First-principles data

(001)-oriented t-lanthanum niobate surface, 11.5 Å thin film by PBEsol => ionization energy 6.90 eV
lead(II) sulfide, thin film exposing the (001) face, ~12 Å thick by r2SCAN+rVV10 => ionization energy 4.45 eV
ScInO3 (C2/m), (100) surface, 11.5 Å film by PBE => ionization energy 6.62 eV
(001)-oriented SrLaI₄ surface (C2/c, No. 15), 12.4 Å thin film by PBE => ionization energy 2.65 eV
(110)-oriented rock-salt scandium nitride surface, 6.4 Å thin film by PBE => ionization energy 3.51 eV
RbLiS (P4/nmm), (100) surface, 6.5 Å film by PBEsol => ionization energy 3.96 eV
(100)-oriented rutile-type silica surface, 8.5 Å thin film by PBE+D3 => ionization energy 8.62 eV; vs measured: SiO2 (amorphous): ionisation energy = 9.4 eV
Mo₂S₃Se, freestanding sheet by PBEsol => ionization energy 5.76 eV
Ga₂TeSe (P-3m1, No. 164), freestanding sheet, 3 ML by PBE+D3(BJ) (remark: doubtful) => ionization energy 4.83 eV
(100)-oriented titanium orthosilicate surface (Cmmm, No. 65), 9.4 Å thin film by LDA+U => ionization energy 7.85 eV
(110)-oriented gallium arsenide surface, 16.1 Å thin film by WC => ionization energy 4.83 eV; vs measured: ionisation energy = 5.5 eV (zinc blende, single crystal, (110) face, cleaved in UHV)
InGa₂Te₃, freestanding sheet by r2SCAN => ionization energy 5.53 eV